{"compound": "LaFeAl2O6", "space_group": "R32", "system": "on the lattice of LaLuAl2O6", "method": "GGA-PBE", "mean electron effective mass [electron masses]": 1.74}
{"compound": "monoclinic SnSi11", "space_group": "C2", "system": "in the unit cell of GeSi11", "method": "GGA-PBE", "remark": "doubtful", "mean electron effective mass [electron masses]": 0.33}
{"compound": "trigonal La2YLuO6", "space_group": "P3m1", "method": "GGA-PBE", "mean electron effective mass [electron masses]": 1.09}
{"compound": "orthorhombic InAl5Sb2As4", "space_group": "Pmm2", "method": "GGA-PBEsol", "mean electron effective mass [electron masses]": 0.12}
{"compound": "NaCl-type potassium bromide", "experiment": "electron mass = 0.71 m_e (rock salt, polaron mass)", "method": "WC", "mean electron effective mass [electron masses]": 0.38}
{"compound": "monoclinic SnGe6SeTe6", "space_group": "Cm", "method": "r²SCAN", "mean electron effective mass [electron masses]": 0.27}
{"compound": "h-BN", "space_group": "P63/mmc", "system": "-1% uniaxial strain along [11-20]", "method": "GFN1-xTB (tight binding)", "mean electron effective mass [electron masses]": 0.71}
{"compound": "cubic K2TaAsO6", "space_group": "Fm-3m", "method": "LDA", "mean electron effective mass [electron masses]": 0.36}